Within DFT (r2SCAN), NASICON-type RbZr2(AsO4)3 is found to have a D_calc of 3.83 g/cm3, a decomposition energy ΔEd (compound minus competing phases) of -40 meV per atom and a cohesive energy of 5.33 eV per atom.
W3Mn3C (Fd-3m) was studied in DFT (r2SCAN), where its D_calc equals 13.54 g/cm3, its decomposition energy ΔEd (compound minus competing phases) equals 68 meV per atom, its cohesive energy equals 5.87 eV per atom and its D(EF) equals 0.41 per eV per atom.
Experiment gives MnSb2O4 (P42/mbc) a density of 5.31 g/cm³ (Pb3O4 type, X-ray density). Within r2SCAN+U, MnSb2O4 (P42/mbc) is found to have a D_calc of 5.22 g/cm3 and a decomposition energy ΔEd (compound minus competing phases) of -34 meV per atom.
Within r2SCAN+rVV10, Ag2HgSnTe2S2 (C2, #5) is found to have a D_calc of 6.29 g/cm3 and a cohesive energy of 2.92 eV per atom.
Tm3Ir2Si3 (Cmcm, #63) was studied in DFT (r2SCAN), where its D_calc equals 10.96 g/cm3, its decomposition energy ΔEd (compound minus competing phases) equals 12 meV per atom and its D(EF) equals 0.33 per eV per atom.
Within DFT (r2SCAN), LiWSbO6 (Pna21, #33) is found to have a D_calc of 6.08 g/cm3, a decomposition energy ΔEd (compound minus competing phases) of 170 meV per atom and a cohesive energy of 5.13 eV per atom.
Within DFT (r2SCAN), Dy2ScNbO7 (Imma) is found to have a D_calc of 6.93 g/cm3 and a decomposition energy ΔEd (compound minus competing phases) of 49 meV per atom.
CaScAs (I4/mmm) was studied in DFT-PBEsol, where its D_calc equals 3.85 g/cm3, its decomposition energy ΔEd (compound minus competing phases) equals 34 meV per atom and its D(EF) equals 0.79 per eV per atom.
Fe2Pd5 (I4/mmm) was studied in DFT (r2SCAN), where its D_calc equals 10.71 g/cm3, its decomposition energy ΔEd (compound minus competing phases) equals 12 meV per atom, its cohesive energy equals 4.41 eV per atom and its D(EF) equals 0.58 per eV per atom.
Within DFT (r2SCAN), ScMg2Ag (F-43m, #216) is found to have a D_calc of 4.17 g/cm3, a decomposition energy ΔEd (compound minus competing phases) of 8 meV per atom, a cohesive energy of 2.72 eV per atom and a D(EF) of 0.52 per eV per atom.
Within r2SCAN+rVV10, HfZn15Sn16Sb16P16 (P1) is found to have a D_calc of 5.37 g/cm3, a decomposition energy ΔEd (compound minus competing phases) of 78 meV per atom, a cohesive energy of 3.08 eV per atom and a D(EF) of 0.05 per eV per atom.
Within r2SCAN+rVV10, Hf2AlSi2 (Immm, #71) is found to have a D_calc of 8.87 g/cm3, a decomposition energy ΔEd (compound minus competing phases) of 14 meV per atom, a cohesive energy of 6.04 eV per atom and a D(EF) of 0.39 per eV per atom.
Within DFT (r2SCAN), Hf5Si3N (P63/mcm, #193) is found to have a D_calc of 11.30 g/cm3, a decomposition energy ΔEd (compound minus competing phases) of -15 meV per atom, a cohesive energy of 6.72 eV per atom and a D(EF) of 0.30 per eV per atom.
Ba3Sn2 (R-3) was studied in DFT (r2SCAN), where its D_calc equals 4.75 g/cm3, its decomposition energy ΔEd (compound minus competing phases) equals 68 meV per atom, its cohesive energy equals 3.26 eV per atom and its D(EF) equals 0.56 per eV per atom.
In experiments on HfB (cubic B1, Fm-3m), the density is 12.8 g/cm³ (theoretical, from lattice). HfB (R-3m) was studied in DFT (r2SCAN), where its D_calc equals 11.90 g/cm3, its cohesive energy equals 7.05 eV per atom and its D(EF) equals 0.297 per eV per atom.
Within DFT (r2SCAN), Al16CrSn7O32 (Cm) is found to have a D_calc of 3.93 g/cm3, a decomposition energy ΔEd (compound minus competing phases) of 119 meV per atom and a cohesive energy of 5.80 eV per atom.
HgZnGe2As4 (I-4) was studied in DFT (r2SCAN), where its D_calc equals 6.17 g/cm3, its decomposition energy ΔEd (compound minus competing phases) equals 32 meV per atom and its cohesive energy equals 2.75 eV per atom.
Within DFT-PBEsol, Hf12ZrN7 (R-3, #148) is found to have a D_calc of 13.05 g/cm3, a decomposition energy ΔEd (compound minus competing phases) of 72 meV per atom and a D(EF) of 0.59 per eV per atom.
Within DFT (r2SCAN), Ti5TaC3 (C2/m, #12) is found to have a D_calc of 6.34 g/cm3, a decomposition energy ΔEd (compound minus competing phases) of 28 meV per atom, a cohesive energy of 6.75 eV per atom and a D(EF) of 0.53 per eV per atom.
Sc5HfN6 (C2/m) was studied in DFT (r2SCAN), where its D_calc equals 5.92 g/cm3, its cohesive energy equals 6.79 eV per atom and its D(EF) equals 0.12 per eV per atom.
ZrSnO4 (Cmmm) was studied in DFT (r2SCAN), where its D_calc equals 6.06 g/cm3, its decomposition energy ΔEd (compound minus competing phases) equals 41 meV per atom and its cohesive energy equals 6.15 eV per atom.
Within DFT (r2SCAN), 2H-LiTaS2 (P63/mmc) is found to have a D_calc of 6.68 g/cm3, a decomposition energy ΔEd (compound minus competing phases) of -48 meV per atom and a cohesive energy of 5.31 eV per atom.
Within DFT (r2SCAN), HfZrCo4B4 (P4/mmm, #123) is found to have a D_calc of 9.01 g/cm3, a decomposition energy ΔEd (compound minus competing phases) of 19 meV per atom, a cohesive energy of 6.19 eV per atom and a D(EF) of 0.32 per eV per atom.
Within r2SCAN+rVV10, LaCrOS2 (Pnma, #62) is found to have a D_calc of 5.15 g/cm3, a decomposition energy ΔEd (compound minus competing phases) of -19 meV per atom and a cohesive energy of 5.72 eV per atom.